Relaxed structures from a DFT study of Ga on Hf's site next to Si on Hf's site in HfZrO4 (Pc); polar orthorhombic phase, Hf and Zr in alternate (001) planes

They can include metastable forms, forms that only their symmetry keeps from distorting, and reference structures, such as a clean host or a free molecule. Many lattices were held, and may come from another functional. Learned potentials proposed many of the starting structures, and made any amorphous part.

A supercell with the defect (1 Ga, 14 Hf, 64 O, 1 Si and 16 Zr atoms, charge -1), relaxed in r2SCAN:
96
Lattice="10.5309 0 -0.0159 -0.0154 5.0511 10.1562 5.2654 -10.1022 -0.008" pbc="T T T"
Hf 5.442 -8.916 -0.001
Hf 10.702 -8.943 -0.017
Hf 8.063 -6.257 -0.001
Hf 5.436 -3.866 -0.001
Hf 10.698 -3.877 0.007
Hf 8.095 -1.192 0.033
O 6.695 -5.272 1.24
O 4.05 -4.882 1.232
O 4.073 0.142 1.224
O 11.945 -5.261 1.263
O 1.422 -0.225 1.267
O 6.692 -0.197 1.279
O 9.329 0.17 1.274
O 9.328 -4.866 1.382
O 8.61 -7.303 1.723
O 3.356 -2.256 1.709
O 5.942 -7.95 1.806
O 11.219 -7.948 1.756
O 13.818 -7.254 1.772
O 5.979 -2.877 1.758
O 11.225 -2.864 1.761
O 8.568 -2.211 1.809
Zr 5.058 -6.25 2.526
Zr 10.358 -6.315 2.535
Zr 12.97 -3.865 2.524
Zr 10.331 -1.204 2.544
Zr 2.469 1.126 2.488
Zr 7.668 -3.954 2.626
Zr 5.095 -1.189 2.586
Zr 7.703 1.168 2.566
O 6.188 -5.03 3.668
O 3.643 -0.034 3.657
O 11.544 -5.204 3.842
O 3.658 -4.947 3.814
O 1.106 -0.114 3.848
O 9.051 0.133 3.843
O 6.39 -0.154 3.885
O 8.758 -5.481 3.985
O 12.438 -7.894 4.329
O 7.253 -7.803 4.331
O 9.853 -7.627 4.268
O 15.072 -7.256 4.343
O 12.399 -2.808 4.299
O 4.502 -2.26 4.331
O 9.72 -2.325 4.281
O 7.162 -2.852 4.364
Si 8.497 -6.886 4.87
Hf 13.288 -6.256 5.095
Hf 5.412 -3.892 5.119
Hf 2.806 -1.174 5.081
Hf 8.033 -1.188 5.103
Hf 10.693 1.214 5.109
Hf 10.724 -3.823 5.167
Ga 5.651 1.173 5.235
O 4.164 0.229 6.221
O 14.556 -4.838 6.341
O 12.033 -0.119 6.342
O 6.607 -5.186 6.366
O 11.996 -5.188 6.354
O 9.426 -4.711 6.443
O 6.764 -0.132 6.384
O 9.379 0.203 6.356
O 3.353 2.95 6.516
O 11.328 -2.774 6.849
O 6.011 -2.789 6.856
O 3.375 -2.144 6.89
O 8.625 -2.146 6.884
O 0.734 2.188 6.9
O 6.013 2.246 6.859
O 8.643 2.88 6.868
Zr 7.733 -3.914 7.543
Zr 10.391 -6.171 7.58
Zr 15.686 -6.188 7.57
Zr 13.058 -3.835 7.636
Zr 10.383 -1.16 7.638
Zr 5.134 -1.128 7.579
Zr 2.523 1.242 7.585
Zr 7.763 1.231 7.655
O 3.834 0.178 8.846
O 6.494 -5.233 8.91
O 11.748 -5.228 8.888
O 9.1 -4.89 8.895
O 14.399 -4.866 8.901
O 6.473 -0.159 8.904
O 11.764 -0.16 8.885
O 9.114 0.192 8.948
O 4.456 2.784 9.257
O 7.159 -2.858 9.423
O 12.429 -2.854 9.419
O 4.528 -2.192 9.427
O 9.815 -2.196 9.41
O 1.878 2.206 9.377
O 7.138 2.224 9.423
O 9.789 2.842 9.432
Hf 13.327 -1.171 10.126
Hf 2.794 3.862 10.145

A supercell with the defect (1 Ga, 14 Hf, 64 O, 1 Si and 16 Zr atoms, charge -1), relaxed in HSE06:
96
Lattice="10.5309 0 -0.0159 -0.0154 5.0511 10.1562 5.2654 -10.1022 -0.008" pbc="T T T"
Hf 5.44 -8.91 0.008
Hf 10.702 -8.937 -0.009
Hf 8.06 -6.263 0.01
Hf 5.432 -3.857 0.006
Hf 10.696 -3.872 0.015
Hf 2.808 -1.195 -0.004
Hf 8.098 -1.198 0.044
O 6.702 -5.263 1.244
O 4.06 -4.894 1.23
O 4.084 0.133 1.228
O 11.956 -5.249 1.265
O 1.433 -0.214 1.27
O 6.703 -0.185 1.283
O 9.341 0.156 1.278
O 9.333 -4.877 1.387
O 11.23 -7.931 1.747
O 8.619 -7.317 1.716
O 5.988 -2.864 1.749
O 3.366 -2.27 1.698
O 5.954 -7.934 1.795
O 13.834 -7.272 1.754
O 11.233 -2.85 1.75
O 8.578 -2.225 1.799
Zr 10.352 -6.314 2.544
Zr 5.049 -6.25 2.534
Zr 12.964 -3.862 2.53
Zr 2.463 1.125 2.493
Zr 7.656 -3.951 2.624
Zr 5.09 -1.188 2.593
Zr 10.327 -1.208 2.555
Zr 7.7 1.173 2.572
O 3.621 -0.058 3.647
O 6.164 -5.007 3.663
O 11.51 -5.178 3.836
O 3.626 -4.978 3.797
O 1.084 -0.098 3.841
O 9.026 0.116 3.839
O 6.37 -0.139 3.886
O 8.74 -5.504 3.974
O 12.439 -7.876 4.309
O 7.259 -7.815 4.325
O 9.855 -7.639 4.26
O 15.076 -7.267 4.332
O 7.163 -2.842 4.349
O 12.399 -2.798 4.288
O 4.499 -2.273 4.318
O 9.722 -2.327 4.278
Si 8.502 -6.901 4.864
Hf 13.293 -6.266 5.107
Hf 5.427 -3.878 5.139
Hf 2.813 -1.183 5.091
Hf 8.032 -1.193 5.115
Hf 10.695 1.216 5.121
Hf 10.729 -3.808 5.183
Ga 5.654 1.176 5.24
O 4.177 0.216 6.225
O 14.569 -4.846 6.342
O 12.047 -0.11 6.341
O 6.607 -5.165 6.389
O 12.008 -5.177 6.355
O 6.78 -0.119 6.392
O 9.392 0.194 6.362
O 9.438 -4.715 6.451
O 3.36 2.939 6.508
O 6.038 -2.76 6.842
O 11.347 -2.756 6.846
O 6.029 2.264 6.844
O 3.396 -2.163 6.878
O 8.644 -2.161 6.873
O 0.745 2.201 6.892
O 8.659 2.866 6.861
Zr 10.392 -6.17 7.583
Zr 15.687 -6.188 7.579
Zr 7.737 -3.91 7.557
Zr 13.06 -3.834 7.642
Zr 10.38 -1.163 7.647
Zr 5.133 -1.127 7.588
Zr 2.516 1.243 7.59
Zr 7.762 1.236 7.665
O 3.818 0.166 8.841
O 6.482 -5.222 8.917
O 11.735 -5.214 8.884
O 9.088 -4.903 8.897
O 14.388 -4.876 8.901
O 6.458 -0.142 8.905
O 11.749 -0.149 8.884
O 9.101 0.18 8.95
O 4.451 2.775 9.241
O 7.153 -2.847 9.412
O 12.425 -2.844 9.405
O 4.524 -2.201 9.409
O 9.807 -2.206 9.398
O 1.872 2.214 9.365
O 7.132 2.235 9.411
O 9.782 2.833 9.419
Hf 13.327 -1.175 10.131

A supercell with the defect (1 Ga, 14 Hf, 64 O, 1 Si and 16 Zr atoms, charge -1), relaxed in PBEsol:
96
Lattice="10.5309 0 -0.0159 -0.0154 5.0511 10.1562 5.2654 -10.1022 -0.008" pbc="T T T"
Hf 5.444 -8.915 -0.003
Hf 8.065 -6.257 -0.003
Hf 5.436 -3.867 -0.003
Hf 10.7 -3.878 0.005
Hf 8.097 -1.192 0.032
O 6.689 -5.274 1.244
O 4.045 -4.88 1.239
O 4.07 0.143 1.23
O 11.941 -5.262 1.268
O 1.418 -0.226 1.271
O 6.689 -0.198 1.285
O 9.326 0.172 1.28
O 9.323 -4.866 1.381
O 8.612 -7.304 1.723
O 3.355 -2.255 1.714
O 5.945 -7.947 1.804
O 11.221 -7.946 1.755
O 13.819 -7.255 1.771
O 5.979 -2.877 1.758
O 11.225 -2.865 1.763
O 8.571 -2.211 1.81
Zr 10.357 -6.311 2.53
Zr 5.054 -6.248 2.523
Zr 12.966 -3.868 2.523
Zr 10.328 -1.202 2.541
Zr 2.468 1.125 2.485
Zr 7.662 -3.955 2.618
Zr 5.092 -1.188 2.585
Zr 7.701 1.166 2.563
O 6.192 -5.034 3.67
O 3.647 -0.027 3.659
O 11.55 -5.206 3.844
O 3.663 -4.94 3.818
O 1.11 -0.117 3.849
O 9.054 0.136 3.843
O 6.393 -0.155 3.887
O 8.761 -5.468 3.969
O 12.444 -7.897 4.322
O 7.25 -7.812 4.328
O 9.863 -7.614 4.266
O 15.074 -7.251 4.338
O 12.403 -2.815 4.299
O 4.505 -2.252 4.33
O 9.726 -2.314 4.282
O 7.164 -2.857 4.358
Si 8.494 -6.876 4.874
Hf 13.289 -6.257 5.093
Hf 5.41 -3.891 5.117
Hf 2.804 -1.174 5.078
Hf 8.033 -1.189 5.1
Hf 10.691 1.214 5.107
Hf 10.724 -3.823 5.166
Ga 5.649 1.177 5.236
O 4.157 0.228 6.229
O 14.555 -4.838 6.348
O 12.025 -0.125 6.349
O 6.605 -5.188 6.371
O 11.994 -5.19 6.361
O 9.421 -4.722 6.442
O 6.761 -0.138 6.394
O 9.373 0.204 6.361
O 3.354 2.942 6.53
O 6.016 -2.787 6.854
O 11.328 -2.778 6.852
O 8.629 -2.153 6.881
O 3.376 -2.146 6.889
O 0.735 2.19 6.899
O 6.016 2.248 6.863
O 8.646 2.878 6.867
Zr 7.729 -3.916 7.542
Zr 10.39 -6.169 7.582
Zr 15.683 -6.186 7.57
Zr 13.054 -3.836 7.634
Zr 10.379 -1.159 7.632
Zr 5.131 -1.128 7.578
Zr 2.516 1.237 7.584
Zr 7.761 1.228 7.654
O 6.496 -5.234 8.912
O 11.75 -5.23 8.891
O 9.101 -4.886 8.896
O 14.399 -4.866 8.903
O 6.474 -0.162 8.907
O 11.764 -0.163 8.886
O 3.836 0.181 8.85
O 9.115 0.192 8.947
O 4.461 2.791 9.261
O 7.162 -2.862 9.417
O 12.432 -2.859 9.418
O 4.53 -2.188 9.422
O 9.817 -2.192 9.406
O 1.881 2.201 9.376
O 7.142 2.218 9.421
O 9.792 2.846 9.428
Hf 10.687 -3.89 10.138
Hf 13.328 -1.171 10.124
Hf 2.796 3.861 10.145

A supercell with the defect (1 Ga, 14 Hf, 64 O, 1 Si and 16 Zr atoms, charge -1), relaxed in RPBE:
96
Lattice="10.5309 0 -0.0159 -0.0154 5.0511 10.1562 5.2654 -10.1022 -0.008" pbc="T T T"
Hf 8.065 -6.255 -0.013
Hf 5.443 -3.871 -0.007
Hf 10.703 -3.878 -0.002
Hf 8.096 -1.19 0.022
O 6.684 -5.281 1.239
O 4.038 -4.867 1.238
O 4.059 0.157 1.226
O 11.932 -5.27 1.263
O 1.41 -0.233 1.265
O 6.678 -0.206 1.277
O 9.315 0.187 1.272
O 9.317 -4.85 1.38
O 8.6 -7.289 1.741
O 3.344 -2.237 1.739
O 5.934 -7.961 1.824
O 11.209 -7.955 1.774
O 13.805 -7.238 1.798
O 5.973 -2.883 1.776
O 11.219 -2.873 1.78
O 8.561 -2.195 1.831
Zr 10.354 -6.308 2.526
Zr 5.064 -6.248 2.516
Zr 12.972 -3.869 2.519
Zr 10.333 -1.197 2.53
Zr 2.473 1.13 2.487
Zr 7.671 -3.953 2.621
Zr 5.096 -1.182 2.575
Zr 7.703 1.165 2.558
O 6.216 -5.062 3.671
O 3.68 0.013 3.675
O 11.571 -5.227 3.837
O 3.685 -4.917 3.818
O 1.133 -0.127 3.842
O 9.078 0.156 3.835
O 6.416 -0.177 3.873
O 8.776 -5.432 3.987
O 12.449 -7.921 4.347
O 7.25 -7.786 4.34
O 9.862 -7.577 4.292
O 12.413 -2.833 4.317
O 9.737 -2.303 4.287
O 4.521 -2.235 4.345
O 15.08 -7.233 4.355
O 7.179 -2.879 4.386
Si 8.485 -6.843 4.894
Hf 13.286 -6.254 5.079
Hf 5.405 -3.905 5.101
Hf 2.806 -1.171 5.066
Hf 8.037 -1.185 5.087
Hf 10.691 1.214 5.094
Hf 10.71 -3.841 5.15
Ga 5.628 1.168 5.229
O 4.133 0.236 6.234
O 6.612 -5.225 6.335
O 14.543 -4.833 6.341
O 12.005 -0.144 6.339
O 9.354 0.21 6.349
O 11.978 -5.21 6.354
O 9.401 -4.733 6.425
O 6.738 -0.162 6.382
O 3.335 2.949 6.55
O 5.983 -2.828 6.888
O 11.3 -2.803 6.868
O 3.352 -2.133 6.91
O 8.609 -2.146 6.899
O 0.716 2.168 6.918
O 5.991 2.221 6.894
O 8.625 2.887 6.885
Zr 7.724 -3.929 7.525
Zr 10.388 -6.176 7.578
Zr 15.682 -6.191 7.557
Zr 13.048 -3.843 7.624
Zr 10.375 -1.16 7.623
Zr 5.128 -1.137 7.576
Zr 2.515 1.221 7.573
Zr 7.754 1.22 7.638
O 3.849 0.195 8.846
O 6.506 -5.251 8.892
O 11.761 -5.247 8.884
O 9.11 -4.871 8.886
O 14.41 -4.852 8.891
O 6.486 -0.182 8.897
O 11.775 -0.18 8.875
O 9.124 0.207 8.936
O 4.481 2.811 9.29
O 7.179 -2.88 9.432
O 12.449 -2.877 9.435
O 4.547 -2.169 9.449
O 9.834 -2.173 9.425
O 1.9 2.183 9.389
O 7.163 2.198 9.436
O 9.812 2.866 9.448
Hf 5.433 -3.867 10.145
Hf 10.688 -3.891 10.13
Hf 13.327 -1.17 10.122
Hf 2.797 3.863 10.139
